First-principles data

1. bare 4H-SiC(11-20), etch step CHF3(g) → CF2 (on 1 C and 1 Si) + F (on 1 Si) + H (on 1 C) (CHF3 breaking its C-F bond), 1.07 nm² surface cell: rev-vdW-DF2//r2SCAN+rVV10 (remark: not checked against measurements) adsorption energy E_ads prior to reaction, with negative values for exothermic adsorption -0.35 eV, reaction energy from the separated reactants to the product -3.01 eV
2. otherwise H-covered Si(001)-2×1 with rebonded SB steps, reaction BCl3(g) → BCl2* + Cl* (dissociative adsorption) at the two atoms of the upper terrace's last dimer (bare Si and bare Si), 4.73 nm² cell: rev-vdW-DF2//r2SCAN+rVV10 (remark: not checked against measurements; a bare dimer is flat rather than buckled in some state) E_ads of the unreacted molecule (negative = bound) -0.29 eV, reaction energy relative to the separated reactants -2.18 eV
3. H-terminated InN(000-1), reaction In(CH3)3(g) + H* → In(CH3)2* + CH4(g) (exchange with a surface group; the molecule's C atom bonds to the surface group's H atom, and the rest of the molecule stays on the surface) at a surface N atom, H coverage of 3/4 monolayer, surface supercell of 1.30 nm²: ωB97M-V//r2SCAN+rVV10 (remark: not checked against measurements) E_ads of the unreacted molecule (negative = bound) -1.94 eV, energy of reaction between isolated reactants and isolated products -1.12 eV, energy change from separated reactants to products still adsorbed on the surface -0.88 eV
4. clean GaAs(110), reaction NH3(g) → NH2* + H* (dissociative adsorption; NH2 goes to the Ga atom and H to the As atom) at two bonded surface atoms (bare Ga and bare As), 1.35 nm² cell: HSE06-D3(BJ)//r2SCAN+rVV10 (remark: not checked against measurements) E_ads of the unreacted molecule (negative = bound) -1.35 eV, reaction energy relative to the separated reactants -0.19 eV
5. (101) face of α-cristobalite (SiO2) bearing 4.9 single silanols (≡Si–OH) per square nanometre, reaction O-Sn(tBu)(NMe2)2* + H2O → O-Sn(tBu)(NMe2)(OH)* + HNMe2 (co-reactant's ligand exchange; following O-H* + Sn(tBu)(NMe2)3 → O-Sn(tBu)(NMe2)2* + HNMe2; the grafted Sn is bonded to one O of the surface), 1.63 nm² supercell: HSE06-D3(BJ)//r2SCAN+rVV10 with a ωB97M-V cluster correction (remark: not checked against measurements) binding energy of the reactant to the surface (negative if bound) -0.67 eV, E(separated products) − E(separated reactants) -0.07 eV, relative energy of the adsorbed product state before desorption (separated reactants = 0) -0.64 eV, desorption energy of the gaseous byproduct 0.57 eV
6. LiF(100), ligand transfer F* + SiHCl(CH3)2 → H* + SiFCl(CH3)2, which hands H to a top Li atom (originally bonded to 5 F), 1.18 nm² cell: rev-vdW-DF2//r2SCAN+rVV10 (remark: not checked against measurements) adsorption energy E_ads prior to reaction, with negative values for exothermic adsorption -0.26 eV, energy of the separated products relative to the separated reactants, in the most stable surface configuration found 1.19 eV
7. hydroxylated anatase TiO2(001) with 4.7 terminal OH/nm², reaction OH* + NH3 → NH2* + H2O (surface group's replacement), 1.28 nm² surface cell: rev-vdW-DF2//r2SCAN+rVV10 (remark: not checked against measurements) E_ads of the unreacted molecule (negative = bound) -0.74 eV, energy of reaction between isolated reactants and isolated products 0.77 eV, energy change from separated reactants to products still adsorbed on the surface 0.34 eV, desorption energy E_des (gaseous product) 0.43 eV
8. α-phase Al2O3(0001) surface after hydroxylation, with an areal density of bridging OH of 15.3 nm⁻², reaction O-AlMe(OiPr)* + H2O2 → O-Al(OMe)(OiPr)* + H2O (oxidant's insertion; following O-H* + AlMe2(OiPr) → O-AlMe(OiPr)* + CH4; the grafted Al is bonded to one O and one OH of the surface), 1.37 nm² surface cell: ωB97M-V//r2SCAN+rVV10 (remark: not checked against measurements) E_ads of the unreacted molecule (negative = bound) -0.94 eV, energy of reaction between isolated reactants and isolated products -4.00 eV, energy change from separated reactants to products still adsorbed on the surface -4.69 eV, desorption energy E_des (gaseous product) 0.69 eV
9. β-Si3N4(0001) with 6.0 F and 6.0 NH per nm², ligand transfer F* + SiHCl(CH3)2 → Cl* + SiHF(CH3)2, which hands Cl to a top Si atom (originally bonded to 3 N and 1 F), 1.50 nm² cell: RPBE//r2SCAN+rVV10 (remark: not checked against measurements) adsorption energy E_ads prior to reaction, with negative values for exothermic adsorption 0.32 eV, E_rxn, isolated reactants to isolated products 0.37 eV, reaction energy with products still adsorbed, relative to the separated reactants 0.59 eV, desorption energy of the product molecule -0.23 eV
10. bare monoclinic HfO2(001), etch step *HfF + HF(g) → *HfF-F + H (on 1 O), where F is shared with Hf (HF splitting its H-F bond; once the site has reacted with 1 HF), 1.06 nm² cell: ωB97M-V//r2SCAN+rVV10 (remark: not checked against measurements; the surface is metastable, as it has a lower form) adsorption energy E_ads prior to reaction, with negative values for exothermic adsorption -0.33 eV, reaction energy from the separated reactants to the product -2.64 eV
11. fluorine-passivated wurtzite ZnO(10-10) with 11.9 fluorine atoms per nm², ligand transfer F* + Ga(NMe2)3 → NMe2* + GaF(NMe2)2, which hands NMe2 to a top Zn atom (originally bonded to 4 F and 1 O), 1.34 nm² surface cell: r2SCAN+rVV10 (remark: not checked against measurements; the surface is metastable, as it has a lower form) adsorption energy E_ads prior to reaction, with negative values for exothermic adsorption -2.48 eV, E_rxn, isolated reactants to isolated products -0.72 eV
12. diamond (110) face with all other surface sites capped by H atoms, reaction H(g) + SiH3* → SiH2* + H2(g) (abstraction by a radical) at a surface C atom, H on an adjacent C, 1.07 nm² surface cell: RPBE//r2SCAN+rVV10 (remark: not checked against measurements) E_ads of the unreacted molecule (negative = bound) 0.06 eV, energy of reaction between isolated reactants and isolated products -0.98 eV, energy change from separated reactants to products still adsorbed on the surface -0.96 eV, desorption energy E_des (gaseous product) -0.03 eV
13. α-AlF3(01-12) at its fivefold-coordinated site, ligand transfer F* + HBr → Br* + HF, which hands Br to a top Al atom (originally bonded to 5 F), 1.92 nm² surface cell: HSE06-D3(BJ)//r2SCAN+rVV10 (remark: not checked against measurements) adsorption energy E_ads prior to reaction, with negative values for exothermic adsorption -0.93 eV
14. CoCl2(10-14) with one added CoCl2 unit, ligand transfer Cl* + H(Me2amd) → Me2amd* + HCl (Me2amd = N,N'-dimethylacetamidinate), which hands Me2amd to the added Co atom (originally bonded to 4 Cl), 1.49 nm² cell: HSE06-D3(BJ)//r2SCAN+rVV10 (remark: not checked against measurements) adsorption energy E_ads prior to reaction, with negative values for exothermic adsorption -2.20 eV, E_rxn, isolated reactants to isolated products -0.30 eV, reaction energy with products still adsorbed, relative to the separated reactants -0.89 eV, desorption energy of the product molecule 0.59 eV
15. clean InAs(110), etch step CH2F2(g) → CH2F (on 1 As) + F (on 1 In) (CH2F2 breaking its C-F bond), 1.57 nm² surface cell: RPBE//r2SCAN+rVV10 (remark: not checked against measurements) adsorption energy ΔE_ads of the unreacted species (more negative = more strongly bound) 0.06 eV, reaction energy from separated reactants to product -0.25 eV
16. zinc-blende ZnS(110) with 1 ML of H2S (one per surface Zn), one third dissociated to SH + H, reaction S-H* + AlMe3 → S-AlMe2* + CH4 (first ligand exchange), 1.22 nm² surface cell: HSE06-D3(BJ)//r2SCAN+rVV10 (remark: not checked against measurements; the reference surface relaxed to a lower form) E_ads of the unreacted molecule (negative = bound) -1.07 eV, energy of reaction between isolated reactants and isolated products -2.60 eV, energy change from separated reactants to products still adsorbed on the surface -2.80 eV, desorption energy E_des (gaseous product) 0.20 eV
17. rutile SnO2(110) fluorinated to a coverage of 9.3 F atoms/nm², ligand transfer F* + AlCl(CH3)2 → Cl* + AlF(CH3)2, which hands Cl to a top Sn atom (originally bonded to 5 O and 1 F), 1.29 nm² surface cell: HSE06-D3(BJ)//r2SCAN+rVV10 (remark: not checked against measurements; its electronic state is in doubt; sensitive to the slab's thickness) adsorption energy E_ads prior to reaction, with negative values for exothermic adsorption -1.24 eV
18. β-ZrF4(100) carrying one extra ZrF4 formula unit, ligand transfer F* + Si(CH3)3(NMe2) → NMe2* + SiF(CH3)3, which hands NMe2 to the added Zr atom (originally bonded to 6 F), 1.54 nm² surface cell: r2SCAN+rVV10 (remark: not checked against measurements) adsorption energy E_ads prior to reaction, with negative values for exothermic adsorption -1.45 eV, E_rxn, isolated reactants to isolated products -0.19 eV, reaction energy with products still adsorbed, relative to the separated reactants -1.19 eV, desorption energy of the product molecule 1.00 eV, energy of the separated products relative to the separated reactants, in the most stable surface configuration found -0.36 eV
19. Ge(110) with a monolayer of H (one on each outermost Ge atom), etch step Br2(g) → Br (on a further Ge and a further Ge) + Br (on a further H), with the surface's Ge-Ge and Ge-H parted, which frees HBr (the first reaction of Br2 near the Ge-Ge back bond of (*Ge)(*GeH)2GeH), 1.36 nm² surface cell: rev-vdW-DF2//r2SCAN+rVV10 (remark: not checked against measurements) adsorption energy ΔE_ads of the unreacted species (more negative = more strongly bound) -0.43 eV, reaction energy from separated reactants to product -0.58 eV
20. TiN(111), with a full layer of NH in the places of the next N, etch step *NH + HF(g) → F (on 1 Ti) + *NH-H (HF splitting its H-F bond), 0.93 nm² surface cell: r2SCAN+rVV10 (remark: not checked against measurements) adsorption energy E_ads prior to reaction, with negative values for exothermic adsorption -0.50 eV
21. clean AlN(000-1)-2×2 with Al adatoms, reaction N2H4(g) → NH2* + NH2* (dissociative adsorption; NH2 goes to the Al adatom and NH2 to the N rest atom) at an adatom and the nearest rest atom (bare Al and bare N), 1.00 nm² cell: r2SCAN+rVV10 (remark: not checked against measurements) E_ads of the unreacted molecule (negative = bound) -2.24 eV, reaction energy relative to the separated reactants -3.25 eV
22. fluorinated β-Ga2O3(010) with 11.6×10¹⁴ F/cm², ligand transfer F* + SiCl(CH3)3 → Cl* + SiF(CH3)3, which hands Cl to a top Ga atom (originally bonded to 3 F and 2 O), 1.37 nm² surface cell: RPBE//r2SCAN+rVV10 (remark: not checked against measurements; the surface is metastable, as it has a lower form) adsorption energy E_ads prior to reaction, with negative values for exothermic adsorption 0.21 eV, E_rxn, isolated reactants to isolated products -0.56 eV, reaction energy with products still adsorbed, relative to the separated reactants -0.28 eV, desorption energy of the product molecule -0.28 eV
23. bare ZrN(100), etch step *Zr + *NH2 + HF(g) → *Zr-F + NH3(g) (HF turning NH2 into NH3; once the site has reacted with 2 HF), 1.36 nm² cell: rev-vdW-DF2//r2SCAN+rVV10 (remark: not checked against measurements) adsorption energy E_ads prior to reaction, with negative values for exothermic adsorption -0.80 eV, E_rxn, isolated reactants to isolated products -0.40 eV, reaction energy with products still adsorbed, relative to the separated reactants -2.01 eV
24. amorphous Si2N2O with 1.7 NH2, 3.4 OH and 3.4 NH per nm², reaction NH2* + H2S → SH* + NH3 (surface group's replacement), 1.18 nm² supercell: rev-vdW-DF2//r2SCAN+rVV10 (remark: not checked against measurements; one patch of a glass that a learned potential made) binding energy of the reactant to the surface (negative if bound) -0.41 eV